Simulation summary

| compound | symmetry | system | functional | remark | result |
|---|---|---|---|---|---|
| Al0.75Sc0.25N:La (16.7 cat%), layered hexagonal structure with the layers fixed flat | - | wz (0001) in-plane lattice, ε_∥ = -1%, 1 SQS, Al28Sc12La8N48 | DFT (r2SCAN) | not checked against measurements | energy referenced to the wurtzite film 344.5 meV per formula unit |
| polar orthorhombic (Pca21) ZrO2 with Al on 6.25% of the cation sites, Ce on 3.12% of the cation sites and compensating vacancies on 1.56% of the O sites | - | stress-free, one quasi-random Zr29Al2CeO63 cell, single domain, axis 1 the long one and 3 along the polarization as counted from fluorite | hybrid DFT (HSE06) | not checked against measurements | d33 piezoelectric coefficient -1.9 pm/V; d31 piezoelectric coefficient -3.7 pm/V; d32 piezoelectric coefficient -2.3 pm/V; d15 piezoelectric coefficient -3.7 pm/V; d24 piezoelectric coefficient 9.9 pm/V; effective piezoelectric coefficient d33,f of a clamped film along c -3.55 pm/V |
| c-[CCCHCHCHCH]* → CCHCHCHCHC* on Ir(111) | - | - | rev-vdW-DF2 | not checked against measurements | reaction energy relative to isolated adsorbed species, without coadsorbate interactions -0.60 eV |
| NCO⁻ + MoCl5 fragmentation channel in DEA to gaseous MoCl5(NCO) | - | - | ωB97M-V//ωB97X-D3(BJ) | not checked against measurements; far from the other functionals | thermochemical onset at 0 K -2.22 eV |
| gas-phase reaction SiH3(OMe) → SiH3 + OMe | - | - | a collision-limit estimate on r²SCAN-D4//PBE0-D3(BJ) | not checked against measurements | log10 of the upper limit to the high-pressure-limit rate constant (s⁻¹) at 200 °C -28.5; log10 of the upper limit to the high-pressure-limit rate constant (s⁻¹) at 300 °C -20.4; log10 of the upper limit to the high-pressure-limit rate constant (s⁻¹) at 400 °C -14.7 |
| amorphous indium gallium zinc oxide with an atomic ratio of In:Ga:Zn = 10:1:1 | - | Ga atom (bonded to 4 O at 1.82 to 1.89 Å), sample 1, generated by quenching, no defect introduced | r²SCAN with semicore states | such values missed their lab check; a learned potential made the glass | ⁷¹Ga C_Q -22.4 MHz |
| amorphous Al2O3 with 7.2 OH groups/nm² | - | B atom (in B2H6; bonded to 3 H, and to O of the surface) of reacted B2H6 (rearranged), adsorbed at a surface density of 0.90 × 10¹⁴ per cm² | PBEsol ΔSCF on r²SCAN+rVV10 geometries | its lab check passed, but had no case like this; one small patch, and a learned potential made the glass; the surface is metastable, as it has a lower form; other products may be lower | B 1s binding energy (referenced to the vacuum level of the adsorbate-free surface, calibrated to one measured line) 195.65 eV |
| Pt7Cu | Fm-3m | - | r²SCAN+SOC | not checked against measurements | ballistic conductance per unit area across the (001) plane 1.26 ×10¹⁵ S/m²; ballistic conductance per unit area across the (110) plane 1.28 ×10¹⁵ S/m²; ballistic conductance per unit area across the (111) plane 1.21 ×10¹⁵ S/m²; direction-averaged specific Sharvin conductance 1.27 ×10¹⁵ S/m² |